Task: estimate the r2SCAN+rVV10 result for Ba4HfS6 [R-3c].
Answer: stiffness matrix element C11 81.3 GPa, stiffness matrix element C12 31.9 GPa, stiffness matrix element C13 29.1 GPa, stiffness matrix element C33 113 GPa, stiffness matrix element C44 33.0 GPa and stiffness matrix element C14 0.4 GPa

Task: estimate the r2SCAN+rVV10 result for C6H6ClCuNO3 [P-1].
Answer: stiffness matrix element C44 43.7 GPa, stiffness matrix element C55 7.4 GPa, stiffness matrix element C66 6.7 GPa, stiffness matrix element C14 -11.3 GPa, stiffness matrix element C15 -0.1 GPa and stiffness matrix element C16 4.2 GPa

Q: What does r2SCAN give for GdWB4 [Pbam]?
A: The stiffness matrix element C11 is 501 GPa, the stiffness matrix element C12 is 78.1 GPa, the stiffness matrix element C13 is 104 GPa, the stiffness matrix element C22 is 497 GPa, the stiffness matrix element C23 is 113 GPa and the stiffness matrix element C33 is 436 GPa.

Q: What does r2SCAN give for Zr3In [Pm-3n]?
A: The stiffness matrix element C11 is 193 GPa, the stiffness matrix element C12 is 54.9 GPa and the stiffness matrix element C44 is 45.5 GPa.